DFT results

α-cristobalite SiO2(101) with 4.9 single silanols per nm², adsorbed product of the step O-CrO2Cl* + H2O → O-CrO2(OH)* + HCl (earlier: CrO2Cl2 binds at O-H and loses Cl as HCl), coverage 0.61 per nm²; r2SCAN on r2SCAN+rVV10 geometries (remark: the product may have lower forms); ΔE_vac relative to the adsorbate-free surface: 0.19 eV
a-HfO2 (6.7 OH/nm²), intact adsorbed SO2, coverage = 0.84/nm2; r2SCAN on r2SCAN+rVV10 geometries (remark: one small patch, and a learned potential made the glass); ΔE_vac relative to the adsorbate-free surface: 0.83 eV
hydroxylated cubic bixbyite In2O3(111) (3.4 bridging OH/nm²), reacted HfCl4 (split into Cl3Hf (on In and O) and Cl (on In)), coverage = 0.56/nm2; r2SCAN on r2SCAN+rVV10 geometries (remark: other products may be lower); ΔE_vac relative to the adsorbate-free surface: 1.33 eV
hydroxylated monoclinic ZrO2(-111) surface (4.5 bridging OH/nm²), intact adsorbed Zr(NMe2)4, coverage = 0.75/nm2; r2SCAN on r2SCAN+rVV10 geometries (remark: a bond of the surface opens); ΔE_vac relative to the adsorbate-free surface: -0.36 eV
hydroxylated anatase TiO2(001) surface (4.7 terminal OH/nm²), adsorbed product of the step (O)2Ti(NMe2)2* + H2O → (O)2Ti(NMe2)(OH)* + HNMe2 (earlier: Ti(NMe2)4 binds at O-H and loses NMe2 as HNMe2, then the grafted group loses NMe2 as HNMe2 to another O-H), coverage = 0.78/nm2; r2SCAN on r2SCAN+rVV10 geometries (remark: the real surface's full reconstruction is left out; one NMe2 had taken a further hydrogen beforehand, which the equation doesn't show; the product may have lower forms); ΔE_vac relative to the adsorbate-free surface: -1.13 eV
hydroxylated α-Al2O3(0001) (15.3 bridging OH/nm²), intact adsorbed NbCl5, coverage = 0.73/nm2; r2SCAN on r2SCAN+rVV10 geometries (remark: a bond of the surface opens); ΔE_vac relative to the adsorbate-free surface: 1.51 eV
clean GaAs(110) slab, adsorbed product of the step TiCl4 → TiCl3* + Cl*, coverage = 0.74/nm2; r2SCAN on r2SCAN+rVV10 geometries (remark: the product may have lower forms); ΔE_vac relative to the adsorbate-free surface: 0.17 eV
hydroxylated h-La2O3(0001) with 10.0 OH nm⁻², reacted SiH2Cl2 (split into SiH2 (on O) and 2 × Cl (on La)), coverage = 0.83/nm2; r2SCAN on r2SCAN+rVV10 geometries (remark: one of several forms of this termination; the surface is metastable, as it has a lower form; other products may be lower); ΔE_vac relative to the adsorbate-free surface: 1.29 eV
pristine wurtzite ZnO(10-10), adsorbed product of the step WF6 → WF5* + F*, coverage = 0.75/nm2; r2SCAN on r2SCAN+rVV10 geometries (remark: the product may have lower forms); ΔE_vac relative to the adsorbate-free surface: 0.61 eV